Calculated properties

At the r²SCAN level, the Al interstitial (Alᵢ) in NiSi₂ (space group Fm-3m) (remark: not checked against measurements; the real crystal may never be dilute in its defects) shows a formation energy relative to that of Al's most stable site (extreme Ni-rich limit, where a native defect costs no energy) of 4.77 eV, a formation energy relative to that of Al's most stable site (extreme Si-rich limit, where a native defect costs no energy) of 4.02 eV and a formation energy relative to that of Al's most stable site (chemical potentials midway between their two extremes) of 4.39 eV.
According to RPBE, Al replacing Si (Al_Si) in VSi₂ (space group P6₂22) (remark: not checked against measurements) has a formation energy relative to that of Al's most stable site (extreme V-rich limit, where a native defect costs no energy) of 0.00 eV, a formation energy relative to that of Al's most stable site (extreme Si-rich limit, where a native defect costs no energy) of 1.33 eV and a formation energy relative to that of Al's most stable site (chemical potentials midway between their two extremes) of 0.00 eV.
At the PBEsol level, Al replacing Si (Al_Si) in TiSi₂ (space group Fddd) (lattice parameters ordered a < b < c) (remark: not checked against measurements) shows a formation energy relative to that of Al's most stable site (extreme Ti-rich limit, where a native defect costs no energy) of 0.00 eV, a formation energy relative to that of Al's most stable site (extreme Si-rich limit, where a native defect costs no energy) of 1.82 eV and a formation energy relative to that of Al's most stable site (chemical potentials midway between their two extremes) of 0.00 eV.